AlGa2B3N6(010) surface (Cm, no. 8), 12.9-Å-thick slab; r2SCAN meta-GGA (remark: doubtful: the cells may differ in a second way, such as a distortion that only some of them made, so their differences needn't come from the stated change); ionization potential 4.97 eV
WSeTe, V_Se^0 in a sheet, 36-atom simulation cell; PBE0@PBE (remark: doubtful); ionization potential 5.88 eV
Ga2AlP3(100) surface (Imm2, no. 44), 7.7-Å-thick slab; HSE06@PBE; ionization potential 5.97 eV
LiGaTe2 (R3m), (11-20) surface, 19.8 Å film; DFT-LDA; ionization potential 5.24 eV
tetragonal yttrium oxyfluoride(100) surface, 9.5-Å-thick slab; DFT-LDA; ionization potential 5.22 eV
CuZnO2, (110) film, about 8 Å thick ({110} on the underlying tetragonal axes), with Pb for the outermost Cu; HSE03; ionization potential 5.59 eV
ordered Ge0.25Si0.75(010) surface (Imm2, no. 44), d_slab = 12.8 Å, hydrogen termination; rev-vdW-DF2; ionization potential 4.58 eV
rock-salt barium oxide(110) surface, 9.8-Å-thick slab; DFT (PBEsol); ionization potential 2.66 eV [observed: BaO (Fm-3m): ionisation energy 5 eV (photoemission threshold)]